Calculated properties

Q: What does r2SCAN+rVV10 with HSE06 band edges give for Pa-3 SrN2O6(111) on P42/mnm ZnF2(101)?
A: The valence band offset (SrN2O6 relative to ZnF2) is 0.744 eV and the conduction band offset (SrN2O6 relative to ZnF2) is 0.372 eV.

Task: estimate the r2SCAN+rVV10 with HSE06 band edges result for cubic GaAs (110) covered by cubic IrP3 (110).
Answer: valence band offset (IrP3 relative to GaAs) 0.904 eV and conduction band offset (IrP3 relative to GaAs) 0.294 eV

Q: What does r2SCAN+rVV10 with HSE06 band edges give for F-43m CdS(111)A on Fm-3m Mg2Sn(111)?
A: The valence band offset (CdS relative to Mg2Sn) is -2.17 eV and the conduction band offset (CdS relative to Mg2Sn) is -0.103 eV.

Q: What does r2SCAN+rVV10 with HSE06 band edges give for monoclinic BiVO4 (010) covered by rhombohedral Bi2Te2Se (0001)?
A: The valence band offset (Bi2Te2Se relative to BiVO4) is 2.24 eV and the conduction band offset (Bi2Te2Se relative to BiVO4) is -0.605 eV.

Task: estimate the r2SCAN+rVV10 with HSE06 band edges result for I4/mcm BaTe2(101) on I-4 ZnGa2Se4(100).
Answer: valence band offset (BaTe2 relative to ZnGa2Se4) 1.07 eV and conduction band offset (BaTe2 relative to ZnGa2Se4) -0.279 eV

Q: What does r2SCAN+rVV10 with HSE06 band edges give for R-3m RbSmS2(10-14) on Pn-3m Cu2O(110) (remark: 4f levels left out)?
A: The valence band offset (RbSmS2 relative to Cu2O) is -0.929 eV and the conduction band offset (RbSmS2 relative to Cu2O) is 0.208 eV.

Q: What does r2SCAN+rVV10 with HSE06 band edges give for cubic TiNiSn (110) covered by SiC (110) [F-43m], coincidence cell 2?
A: The valence band offset (SiC relative to TiNiSn) is -0.700 eV and the conduction band offset (SiC relative to TiNiSn) is 0.928 eV.

Task: estimate the r2SCAN+rVV10 with HSE06 band edges result for P41212 MgAs4(101) on I-42d CuInSe2(103).
Answer: valence band offset (MgAs4 relative to CuInSe2) 0.174 eV and conduction band offset (MgAs4 relative to CuInSe2) 0.835 eV